First-principles data

clean m-HfO2(001), Xe atom (bonded to 2 F) of intact adsorbed XeF2, coverage 0.95 per nm² / HSE06 ΔSCF on r²SCAN+rVV10 geometries (remark: not checked against measurements; the surface is metastable, as it has a lower form; at best metastable, as a reacted form is lower; less sure, as electrons probably drifted into a level that the hole pulls down) / core-level Xe 3d5/2 binding-energy shift (relative to Xe bonded to 2 F in gaseous XeF2) -1.32 eV